Q: What does DFT (r2SCAN) give for Ag3O (space group P-31m)?
A: The mean imaginary relative permittivity ε″ due to interband transitions in the 800–2500 nm range is 8.6, the ⟨σ_abs⟩/V over the 700–1350 nm band for a small sphere in H₂O is 4.5 μm² per μm³ and the ⟨σ_abs⟩/V over the 400–700 nm band for a small sphere in H₂O is 14.8 μm² per μm³.

Q: What does Boltzmann equation in r²SCAN+rVV10 give for Al2CuAgS4 (space group I-42m, no. 121)?
A: The coherence fraction κC/(κP + κC) at 300 K from r2SCAN BTE calculations is 4.54 %, the maximum-to-minimum directional phonon thermal conductivity ratio at 300 K from vdW-corrected r²SCAN is 2.3, the smallest principal value of the lattice thermal conductivity tensor at 300 K from r²SCAN with van der Waals interactions is 1.83 W/mK, the mode-averaged phonon linewidth normalized by frequency at 300 K in r2SCAN with van der Waals corrections is 3.1 % and the Tr(κL)/3 at 300 K from DFT (r2SCAN) and the Boltzmann transport equation is 3.41 W/mK.